Computed values

We ran HSE06 on r2SCAN geometries on an O atom (bonded to 1 In, 1 Ga and 1 Zn; 3.48 Å from the defect) at an O vacancy (charge +2; the missing O was bonded to 2 In and 1 Zn; nearest metals Zn at 2.8 Å, In at 2.9 Å, Zn at 3.2 Å, In at 3.3 Å and Ga at 3.6 Å) in reduced-density amorphous InGaZnO4 (ρ = 5.53 g cm⁻³) (remark: such values missed their lab check; a learned potential made the glass) and found that its ¹⁷O C_Q is 5.32 MHz.